## rhombohedral Ga3 N1 P2 (R3, No. 146), S_P (site 2 of 2), 1 out of 8
hybrid DFT (HSE06) results
calculated gap between filled and empty levels: 0.000 eV

## Hf2TaNb3W2Si4 (Pm)
PET-OMAD-S (machine-learned potential) results
volume: 16 Å³ per atom

## trigonal Bi2 Hf3 Zn1 Zr3 (P31m, No. 157), Bi_Zr (q = 0), 27-atom supercell
r2SCAN+SOC results
density of states within about 0.4 eV of the Fermi level: 0.629 states/eV per atom

## cubic As1 Cu3 Se4 (P-43m, No. 215), Br_Se, 1 out of 16
DFT (PBEsol) results
density of states within about 0.4 eV of the Fermi level: 0.461 states/eV per atom

## tetragonal Al1 Au3 Ca2 Zn4 (P-4m2, No. 115), Al_Au (q = 0) (5-fold site), 30-site supercell, all Δμ = 0 relative to the elemental phases
r2SCAN+SOC results
remark: doubtful: it includes the strain energy of another functional's geometry
defect formation energy: 1.2 eV

## monoclinic Bi2 Ir1(001) slab (C2/m, No. 12), 17.5 Å slab
DFT (PBEsol) results
density of states within about 0.2 eV of the Fermi level: 0.545 states/eV per atom

## orthorhombic Al5 Rh6 Ti1 (Cmmm, No. 65)
DFT (r2SCAN) results
lattice constant a: 4.229 Å
lattice constant b: 12.68 Å
lattice constant c: 6.036 Å
density: 8.213 g/cm³
mean distance to the nearest neighbour: 2.587 Å
shortest distance between two atoms: 2.579 Å

## orthorhombic Cd1 Pb1 S1 Te1 (Pmm2, No. 25), V_Cd (q = 0), 32-site supercell, all Δμ = 0 relative to the elemental phases
MS1 results
remark: doubtful: it includes the strain energy of another functional's geometry
defect formation energy: 0.3 eV